Computed values

Task: estimate the rev-vdW-DF2 result for triclinic O8Pb5Sn in P-1.
Answer: median optical transition energy 4.935 eV

Task: estimate the TM result for rhombohedral O12Sc6Te in R-3 (P = 4 GPa).
Answer: median optical transition energy 8.266 eV

Task: estimate the r2SCAN result for cubic Li3N in Pm-3m.
Answer: median optical transition energy 3.780 eV

Task: estimate the optPBE-vdW result for tetragonal ordered Sn0.5Ge0.5O2 in I-4.
Answer: median optical transition energy 8.662 eV

Task: estimate the PBEsol result for monoclinic As3F3In2Sc2 in C2 (fixed Sc2In2P3F3 cell).
Answer: median optical transition energy 2.237 eV

Task: estimate the r2SCAN result for rhombohedral CsF6I in R-3m (remark: doubtful: two programs disagree under PBEsol).
Answer: median optical transition energy 8.686 eV

Q: What does rev-vdW-DF2 give for monoclinic AgAuCl4 in C2/m?
A: The median optical transition energy is 2.486 eV.

Task: estimate the HSE06+BSE result for rhombohedral FH6NSi in R3m (P = 1 GPa).
Answer: median optical transition energy 8.691 eV

Task: estimate the r2SCAN0 result for monoclinic AlLaSe2 in Cm.
Answer: median optical transition energy 5.322 eV

Q: What does SCAN give for orthorhombic MgPb3Se2Te2 in Cmmm?
A: The median optical transition energy is 2.730 eV.

Q: What does r2SCAN give for orthorhombic MgO8SiZn5 in Immm (fixed Zn5CdSiO8 cell)?
A: The median optical transition energy is 9.536 eV.

Task: estimate the PBEsol result for orthorhombic SnTe in Pnma.
Answer: median optical transition energy 1.561 eV and ΔE relative to the NiAs-type structure -38.09 meV per atom

Q: What does PBEsol give for tetragonal Ba3In2O6 in I4/mmm (-2.4% equibiaxial strain in (001), other strain components zero)?
A: The median optical transition energy is 7.680 eV, the elastic strain energy is 17.53 meV per atom and the ⟨σ∥⟩ (tension positive) is -6.926 GPa.

Q: What does r2SCAN give for Ruddlesden-Popper Ba2ZrO4 in I4/mmm?
A: The median optical transition energy is 8.846 eV.

Q: What does DD-RSH-CAM give for orthorhombic Ag2Cl3Li in Fmmm?
A: The median optical transition energy is 11.41 eV.

Task: estimate the mBEEF result for trigonal S2Se4Sn2Ti in P3m1 (P = 3 GPa).
Answer: median optical transition energy 3.551 eV